First-principles data

Task: estimate the PBEsol result for Si3CGe2 [#8] (+2% biaxial strain in the (010) plane).
Answer: mean atomic volume 17.5 Å³/atom

Task: estimate the PBEsol result for La4O3S3 [P2/m].
Answer: direction-averaged hole mass m_h (harmonic mean) 0.611 m₀

Task: estimate the rigid-ion Morse (force field) result for GeSiO4 [Pmn21] (+0.8% biaxial strain in the (001) plane).
Answer: mean atomic volume 9.0 Å³/atom

Task: estimate the PBE result for TiVO4 [#15].
Answer: d_min(V–any atom) 1.810 Å

Q: What does LAK give for PbCdS2 [#123]?
A: The mean atomic volume is 24.8 Å³/atom.

Task: estimate the PBEsol result for TaNbW2 [P2/m] (-1% uniaxial strain along [100]).
Answer: electronic density of states near the Fermi level (within about 0.2 eV) 0.680 states/eV per atom, strain energy per atom 1.070 meV per atom and σ_uniaxial (tensile > 0) -2.060 GPa

Q: What does PBE0 give for HfSnSSe3 [#156] (+2% biaxial strain in the (0001) plane)?
A: The calculated smallest direct gap is 2.566 eV.

Q: What does r2SCAN+D3(BJ) give for Al4TeSeS2 [#156]?
A: The mean atomic volume is 24.7 Å³/atom.